formula & space group & theory & remark & result & observed \\
\hline
TlCaBiI6 & P312 & HSE06 & - & calculated direct gap E_g^dir 3.14 eV; calculated E_g (with SOC) 1.83 eV; calculated lowest direct bandgap including spin-orbit interaction 2.08 eV & - \\
gallia (Ga2O3) & R3m & r²SCAN & - & calculated direct gap E_g^dir 2.70 eV & Ga2O3 (β, C2/m): smallest direct gap = 4.9 eV (ARPES) \\
K2UO2Se2 & C2/m & HSE06 & - & calculated direct gap E_g^dir 2.31 eV; calculated E_g (with SOC) 1.92 eV; calculated lowest direct bandgap including spin-orbit interaction 1.96 eV & - \\
KEuFeH6 & F-43m & HSE06 & - & calculated direct gap E_g^dir 2.26 eV & - \\
alpha-mercury(II) iodide & P42/nmc & HSE06 & - & calculated direct gap E_g^dir 2.05 eV; calculated E_g (with SOC) 1.71 eV; calculated lowest direct bandgap including spin-orbit interaction 1.71 eV & band gap = 2.1 eV (red tetragonal, 300 K) \\
KSrScBr6 & P-31c & HSE06 & - & calculated direct gap E_g^dir 4.79 eV; calculated E_g (with SOC) 4.66 eV & - \\
C18H6Br2N2O2 & P21/c & HSE06 & - & calculated direct gap E_g^dir 1.93 eV; calculated E_g (with SOC) 1.89 eV & - \\
Fr2FeSe2 & Ibam & r²SCAN+rVV10 & - & calculated direct gap E_g^dir 1.07 eV; calculated E_g (with SOC) 1.05 eV & - \\
Cs3VOF5 & I4mm & HSE06 & - & calculated direct gap E_g^dir 4.13 eV & - \\
BaLaAuSe2S & Cmcm & HSE06 & - & calculated direct gap E_g^dir 2.30 eV; calculated E_g (with SOC) 2.07 eV; calculated lowest direct bandgap including spin-orbit interaction 2.24 eV & - \\
Sr4Te3S & P2/c & HSE06 & - & calculated direct gap E_g^dir 2.46 eV; calculated E_g (with SOC) 2.21 eV; calculated lowest direct bandgap including spin-orbit interaction 2.21 eV & - \\
RbAgI2 & Cmcm & HSE06 & - & calculated direct gap E_g^dir 3.09 eV; calculated E_g (with SOC) 2.90 eV; calculated lowest direct bandgap including spin-orbit interaction 2.90 eV & - \\
Na2PtCl2F4 & C2/m & r²SCAN & - & calculated direct gap E_g^dir 2.54 eV; calculated E_g (with SOC) 2.46 eV & - \\
Rb2AgEuCl6 & Fm-3m & HSE06 & - & calculated direct gap E_g^dir 1.11 eV & - \\
yttrium sesquisulfide (Y2S3) & P21/m & r²SCAN & - & calculated direct gap E_g^dir 1.50 eV & Y2S3 (monoclinic, P21/m): band gap = 2.58 eV \\
Al2VF9 & P-3m1 & HSE06 & - & calculated direct gap E_g^dir 3.72 eV & - \\
Cs2Ag2CaBr6 & C2/m & r²SCAN+rVV10 & - & calculated direct gap E_g^dir 3.13 eV & - \\
KCeZnTe3 & Cmcm & r²SCAN+rVV10 & - & calculated direct gap E_g^dir 1.04 eV; calculated E_g (with SOC) 0.99 eV & - \\
Ca2SnSe4 & Pnma & HSE06 & - & calculated direct gap E_g^dir 2.65 eV; calculated E_g (with SOC) 2.53 eV; calculated lowest direct bandgap including spin-orbit interaction 2.53 eV & - \\
AgZnInSe3 & Cm & HSE06 & - & calculated direct gap E_g^dir 0.95 eV; calculated E_g (with SOC) 0.95 eV & - \\
CsGeH3 & Pnma & r²SCAN & - & calculated direct gap E_g^dir 2.97 eV & - \\
AcAlSeO6 & P312 & HSE06 & - & calculated direct gap E_g^dir 4.82 eV; calculated E_g (with SOC) 4.50 eV; calculated lowest direct bandgap including spin-orbit interaction 4.72 eV & - \\
KNaI2 & R-3m & HSE06 & - & calculated direct gap E_g^dir 4.85 eV; calculated E_g (with SOC) 4.50 eV; calculated lowest direct bandgap including spin-orbit interaction 4.50 eV & - \\
NdTeO3Br & P4/nmm & HSE06 & 4f levels left out & calculated direct gap E_g^dir 1.36 eV; calculated E_g (with SOC) 1.04 eV; calculated lowest direct bandgap including spin-orbit interaction 1.18 eV & - \\
Sc2PaIO8 & Cmmm & HSE06 & - & calculated direct gap E_g^dir 3.68 eV; calculated E_g (with SOC) 2.99 eV; calculated lowest direct bandgap including spin-orbit interaction 3.26 eV & - \\
Na3In(PO4)2 & P21/c & HSE06 & - & calculated direct gap E_g^dir 5.64 eV; calculated E_g (with SOC) 5.50 eV & - \\
Li2Mn2Si4O11 & P-1 & r²SCAN+U & - & calculated direct gap E_g^dir 3.73 eV & - \\
AgCd2InS4 & Cm & HSE06 & - & calculated direct gap E_g^dir 1.26 eV; calculated E_g (with SOC) 1.25 eV & - \\
C2H14F2Fe2N2O10S2 & P-1 & r²SCAN+U+rVV10 & - & calculated direct gap E_g^dir 3.69 eV & - \\
LaH2Br & R-3m & r²SCAN+rVV10 & - & calculated direct gap E_g^dir 3.15 eV & - \\
Er2Cu2O5 & Pna21 & HSE06 & 4f levels left out & calculated direct gap E_g^dir 3.65 eV & - \\
Bi10O12(SeO4)3 & C2 & HSE06 & - & calculated direct gap E_g^dir 3.98 eV; calculated E_g (with SOC) 3.60 eV; calculated lowest direct bandgap including spin-orbit interaction 3.66 eV & - \\